DFT results

aqueous conversion of [NbO(C4H4O6)(OH)2]⁻ (distorted octahedral, singlet, ligand bound by 1 alcohol OH and 2 carboxyl O, protonated at alcohol O and coordinated alcohol O) to [NbO(C4H3O6)(OH)(H2O)]⁻ (octahedral, singlet, ligand bound by 1 alcohol O and 2 carboxyl O, protonated at alcohol O), balanced by liquid water; ligand, in any protonation state: L-tartrate by LC-ωPBE-D3(BJ)/SMD//B3LYP-D4 with no outer waters (remark: not checked against measurements) -> standard Gibbs free energy change at 25 °C 9.7 kJ/mol
isolated Rh adatom at an Co-alloyed B-type step edge on Rh(111) (Co in alternate edge sites) by transition-state theory on r²SCAN+rVV10 with PBEsol's prefactor (remark: this method missed its lab check on barriers; the added element's arrangement is assumed) -> Γ_edge per path for hops along the step foot at 25 °C 71 s⁻¹, Γ_edge per path for hops along the step foot at 100 °C 8200 s⁻¹, Γ_edge per path for hops along the step foot at 250 °C 1.8e+06 s⁻¹, Γ_edge per path for hops along the step foot at 400 °C 3.7e+07 s⁻¹
amorphous In-Ga-Zn oxide (In:Ga:Zn = 2:2:1), O atom (bonded to 2 In and 1 Ga; 3.04 Å from the defect) at interstitial H (charge -1; as H on metal; nearest metals In at 2.0 Å, Ga at 2.1 Å, In at 2.2 Å, Ga at 2.6 Å and Ga at 3.0 Å) by LAK on r²SCAN geometries (remark: such values missed their lab check; a learned potential made the glass; usually not the lowest form at this charge) -> ¹⁷O NMR quadrupolar coupling parameter C_Q 5.06 MHz
the Mo vacancy on bcc Mo(110), ideal cut by DFT-PBEsol (remark: the same calculation in r2SCAN missed its lab check on pure metals' adatoms) -> migration energy E_m for motion along [001] 1.31 eV, E_a (E_f + E_m) for diffusion along [001] 2.85 eV, E_m⊥, migration barrier perpendicular to the [001] direction 1.31 eV, diffusion activation energy (formation + migration) across [001] 2.85 eV